Calculated properties

According to rev-vdW-DF2, in-plane Te_Se + V_Se pair in a suspended 2H-WSe2 monolayer (remark: such values missed their lab check) has a (0/-) thermodynamic transition level above the valence band edge of 1.47 eV, a (0/-) thermodynamic transition level below the conduction band edge of 0.13 eV and a vacuum-referenced (0/-1) charge transition level of -3.85 eV.

At the rev-vdW-DF2 level, CF2 adsorbed on Ir(100) (remark: this method missed its lab check) shows a formation energy relative to HF(g), CH4(g) and H2(g) of 1.54 eV.

According to DFT (r2SCAN), antipolar o-HfO2 (Pbca) with 6.25% Ca cation substitution compensated by 3.12% vacancies on the O sublattice (in-plane lattice fixed to the polar phase's (001) plane at -2% biaxial strain, most stable orientation of this phase, one Hf30Ca2O62 special quasirandom structure) (remark: not checked against measurements) has a relative energy with respect to the ferroelectric Pca2_1 film of -47.9 meV per formula unit.

According to DFT (r2SCAN), the recoil ejection of Cl from the surface of Si(110) surface capped with one H per outermost atom and then modified by adding HCl at an areal density of 4.8 nm⁻² (topmost Cl, bonded to 1 surface Si atom, initial velocity along the outward normal, 1.25 nm² supercell, T = 0 K) (remark: this method missed its lab check on differences between elements' cohesive energies) has an energy to remove a neutral Cl atom to infinity without relaxation of 4.49 eV.

At the harmonic transition-state theory on r2SCAN+rVV10//rev-vdW-DF2 level, Hf(NH3)I4* → Hf(NH2)I4* + H* on Hf/N-terminated HfN(100) (remark: the same calculation in rev-vdW-DF2 missed its lab check on barriers; a much lower path may exist) shows a log10 of the forward rate coefficient in s⁻¹ at 200 °C of -5.5, a log10 of the forward rate coefficient in s⁻¹ at 300 °C of -2.4, a log10 of the forward rate coefficient in s⁻¹ at 400 °C of -0.3 and a log10 of the reverse rate coefficient in s⁻¹ per surface site at 300 °C, for unit coverages of the reacting species of -9.2.

According to r2SCAN+rVV10, the band of the antisymmetric C-H stretch of CH3 bonded to N (4 modes per cell) at the reacting site after the step SiMe3(NMe2) → SiMe3* + NMe2* on bare Au(111) (1.2 nm² cell) (remark: such values missed their lab check in r2SCAN+rVV10; the real surface's full reconstruction is left out; the product may have lower forms) has a ν̃_harm of the band's lowest-wavenumber component of 2994 cm⁻¹ and a maximum harmonic wavenumber among the band's modes of 3008 cm⁻¹.

At the DFT (r2SCAN) level, an O atom (neighbours Ga at 1.85 Å (which has 4 O), Ga at 1.86 Å (4 O), Ga at 1.96 Å (5 O); 3.0 Å from the defect) at an O vacancy (charge +2; the missing O was bonded to 3 Ga; nearest metals Ga at 2.2 Å, Ga at 2.6 Å, Ga at 2.6 Å, Ga at 3.1 Å and Ga at 3.2 Å) in amorphous InGaO_x (In/Ga = 1/2) (remark: such values missed their lab check; a learned potential made the glass; includes a lasting rearrangement of the glass) shows a ¹⁷O quadrupolar coupling constant C_Q of 6.05 MHz and a η_Q of 0.65.

According to LAK on r2SCAN geometries, a Zn atom (neighbours O at 1.93, 1.96, 2.17 and 2.38 Å; H at 1.66 Å; nearest metal In at 2.65 Å; 1.66 Å from the defect) at an O vacancy with one H 3.0 Å away (charge -1; as H on metal; the missing O was bonded to 1 In, 1 Ga and 1 Zn; the metals nearest to the vacant site are Zn at 1.6 Å, In at 2.0 Å, Ga at 2.5 Å, Zn at 3.1 Å and Zn at 3.5 Å) in amorphous InGaZnO4 quenched at 270 K/ps (remark: such values missed their lab check; a learned potential made the glass; it may ionize in a larger cell; metals trap two of the electrons, and in HSE06 such forms are almost never as stable as charge +1; includes a lasting rearrangement of the glass) has a ⁶⁷Zn quadrupole coupling constant (C_Q) of 44.7 MHz and a η_Q of 0.36.

According to r2SCAN on HSE06 geometries, Y on Zr's site in HfZrO4 (Pc) (polar orthorhombic phase, Hf and Zr in alternate (001) planes, charge 0, spin 1/2, about C1 symmetry, nucleus: O with 2 Hf at 2.11 to 2.16 Å, 1 Y at 2.38 Å and 1 O at 2.39 Å, with the most spin) (remark: a lower, rearranged state exists; in a test radical the isotropic part was over 25% off the all-electron value) has an isotropic ¹⁷O hyperfine constant A_iso of -76.5 MHz and a ¹⁷O anisotropic HFCC A_aniso (A∥ = A_iso + 2A_aniso) of -88.4 MHz.

At the DFT (r2SCAN) level, H diffusion along the Cu(111)/Ti(0001) coincidence interface (4:3 lattice match, 30° rotation, strains of -0.6% and -0.6% in Ti) (remark: this method missed its lab check; an idealized interface) shows an excess energy of H on a substitutional site over the most favorable H configuration there of 0.87 eV.

According to DFT (LDA), wurtzite-structure GaN containing 16.7 at.% calcium and 16.7 at.% silicon relative to total cations ((0001) growth plane, 0% biaxial strain, disorder represented by a single quasi-random Ga32Ca8Si8N48 supercell) (remark: not checked against measurements) has an ε_11^S (static, ⊥ c) of 10.90 and a c-axis static dielectric constant, strain-clamped of 12.00.

At the DFT (r2SCAN) level, an In atom (bonded to 6 O; 3.29 Å from the defect) at interstitial H (charge -1; as a hydroxyl; nearest metals In at 2.4 Å, In at 2.7 Å, In at 2.7 Å, In at 3.0 Å and Ga at 3.2 Å) in amorphous indium gallium zinc oxide with an atomic ratio of In:Ga:Zn = 3:1:1 (remark: such values missed their lab check, which had only other elements; a learned potential made the glass; the structure isn't a minimum in HSE06; it may ionize in a larger cell; metals trap two of the electrons, and in HSE06 such forms are almost never as stable as charge +1) shows a ¹¹⁵In nuclear quadrupole coupling constant (C_Q) of -265 MHz and a η_Q of 0.49.

According to HSE06 on r2SCAN geometries, the recoil ejection of H from the surface of HCl-modified α-quartz SiO2(0001) (initially bare, siloxane-bridged, 7.0 HCl/nm²) (kick along the outward normal to the H atom and not to its ligands, which has 1 H-Cl bond to the surface or its ligands and lies 0.05 Å below the highest atom, 1.44 nm² cell at 0 K) (remark: not checked against measurements) has an energy to remove a neutral H atom to infinity without relaxation of 4.60 eV.

At the RPBE//rev-vdW-DF2 level, CH3CH2C(ads) → CH3CHC(ads) + H(ads) on Si-terminated Mo5Si3(110) shows an energy barrier for the surface reaction from the adsorbed initial state of 0.56 eV.

According to r2SCAN+rVV10//rev-vdW-DF2, the dissociation of adsorbed SiH3N(CH3)2 into adsorbed SiH2N(CH3)2 and adsorbed H on the Si-terminated (011) surface of IrSi (b < a < c setting) precovered with 7.6 Si per nm² (lateral cell area: 1.57 nm²) (remark: the same calculation in rev-vdW-DF2 missed its lab check on clean surfaces' barriers; the clean surface's value is doubtful) has a ΔΔE_TS (covered − clean, each vs. gas phase) of 0.82 eV.

According to HSE06 ΔSCF on r2SCAN+rVV10 geometries, a surface Hf atom (bonded to 6 O, and to N of the adsorbate; 1.5 Å below the adsorbate-free surface's top heavy atom; one of 2 alike) beside the adsorbed product of the step O-H* + W(NtBu)2(NMe2)2 → O-W(NtBu)2(NMe2)* + HNMe2 on monoclinic HfO2(-111) hydroxylated to 2.3 bridged and 2.3 terminal OH groups/nm² (surface coverage 0.76 nm⁻²) (remark: its lab check passed, but had no case like this; its calibration, in a metal, may not carry over; the product may have lower forms; less sure for a transition metal in a compound) has a Hf 4f7/2 core ionization energy (relative to the vacuum level of the surface with no adsorbate, calibrated using one experimental peak) of 21.33 eV.